Calculated properties

Formula	Space group	System	Functional	Remark	Result
TaZrMo$_2$P$_4$	Amm2, orthorhombic	-	BEEF-vdW	-	enthalpy of formation -0.8 eV atom⁻¹
GeSbTe$_3$	P2$_1$/m, monoclinic	-	LDA	without LO-TO splitting	highest Γ-point phonon frequency 184 cm-1
MgAgCl$_3$	P$\bar{3}$1m, trigonal	-	PBEsol	-	enthalpy of formation -1.3 eV atom⁻¹
LaBi$_2$Sb	C2/m, monoclinic	-	LDA	-	calculated VBM–CBM gap 0.0 eV
BaPbSO6	P312	on the lattice of RaPbSO6	r2SCAN	-	calculated VBM–CBM gap 1.9 eV
TiSnGe2Te2	P4mm, tetragonal	-	r2SCAN	-	softest optical mode frequency at q = 0 (negative if unstable) 24.56 cm-1
WPt$_2$S$_2$Se$_4$	P3m1, trigonal	-	r2SCAN+rVV10	-	volume 21 Å^3/atom
SrYAl$_3$Ga	R3m, rhombohedral	-	LDA	-	density of states within about 0.4 eV of the Fermi energy 0.521 states/eV per atom; mixing energy relative to SrYAl$_4$ and SrYGa$_4$ in the F$\bar{4}$3m structure -8.502 meV atom⁻¹